DFT results

When a film of cuprite Cu2O(110) on cubic Si(110), fit 2 is calculated with r2SCAN+rVV10, the work of interfacial separation is 2.11 J m⁻², the shortest nearest-neighbor distance across the interface is 1.73 Å and the dipole-induced potential shift at the interface is -0.815 eV.
When the amorphous Al0.6Ta0.4O1.9/GaN interface is calculated with r2SCAN with hybrid band edges (remark: a learned potential made the glass), the valence band offset (VBO, barrier for holes) is 1.27 eV.
We ran r2SCAN+rVV10 on a film of cubic NiAl(110) on C49 ZrSi2(010), fit 2 and found that its work of interfacial separation is 3.25 J m⁻², its shortest nearest-neighbor distance across the interface is 2.27 Å and its contact potential difference (CPD) is -0.576 eV.
When P-4m2 HgCdTe2(100) [zincblende (110)] on Fm-3m CaF2(110) is calculated with r2SCAN+rVV10, the work of interfacial separation is 0.245 J m⁻², the shortest nearest-neighbor distance across the interface is 2.20 Å and the dipole-induced potential shift at the interface is 1.33 eV.
When dolomite-type BaTi(BO3)2 in R-3 is calculated with DFT (r2SCAN), the E_form is -3.05 eV atom⁻¹.
We ran r2SCAN+rVV10 on a film of tetragonal MoSi2(101) on SiO2(101) (I-42d), fit 3 and found that its shortest nearest-neighbor distance across the interface is 1.67 Å.
We ran r2SCAN+rVV10 on Fm-3m HoAs(100) on Fddd Sc2Te3(001) (remark: this method failed a lab check: work of separation) and found that its work of interfacial separation is 0.633 J m⁻².
We ran r2SCAN+rVV10 with HSE06 band edges on the orthorhombic LaLuO3(001)/rhombohedral Cs2O(10-14) heterojunction and found that its valence band step from the substrate to the film is -0.865 eV and its conduction band step from the substrate to the film is 3.42 eV.
When P63/mmc MnTe(0001) on I4/mmm Tb2O2Te(102), fit 2 is calculated with r2SCAN+rVV10 with HSE06 band edges (remark: 4f levels left out), the valence band step from the substrate to the film is -0.732 eV and the conduction band step from the substrate to the film is -1.43 eV.
When an antifluorite Rh2P(100)/rhombohedral Ba3Nb2O8(01-12) Schottky contact, fit 2 is calculated with r2SCAN+rVV10 with HSE06 band edges (remark: this method failed a lab check: a barrier's change between two metals on one substrate), the electron barrier height is 2.47 eV and the hole barrier height is 3.72 eV.
We ran r2SCAN+rVV10 with HSE06 band edges on a hexagonal C(0001)/orthorhombic Au2O3(110) Schottky contact (remark: this method failed a lab check: a barrier's change between two metals on one substrate) and found that its electron barrier height is 1.28 eV and its hole barrier height is 1.22 eV.
We ran r2SCAN+rVV10 with HSE06 band edges on the cubic ZnGa2O4(100)/rhombohedral NaInSe2(10-14) heterojunction and found that its valence band step from the substrate to the film is -1.99 eV and its conduction band step from the substrate to the film is 0.651 eV.